Simulation summary

crystal & symmetry & system & method & result \\
\hline
BaAuSn & P6_3/mmc, no. 194 & +1.5% biaxial strain in the (11-20) plane, other dimensions held & HSE & frequency of the lowest Γ-point optical mode (negative values denote imaginary frequencies) 29.82 cm-1 \\
Ca2GeSiN4 & I-4 & - & r²SCAN+D3(BJ) & frequency of the lowest Γ-point optical mode (negative values denote imaginary frequencies) 154.5 cm-1; average ε∞ 4.916; static refractive index n(0) averaged over directions 2.217; Δn (ne − no) -0.061 \\
Ag2ZnGeS2Se2 & Fmm2, no. 42 & - & GGA-PBEsol & frequency of the lowest Γ-point optical mode (negative values denote imaginary frequencies) 36.81 cm-1 \\
KBaTa2O6 & Fm-3m, no. 225 & - & GGA-PBEsol & frequency of the lowest Γ-point optical mode (negative values denote imaginary frequencies) 126.1 cm-1 \\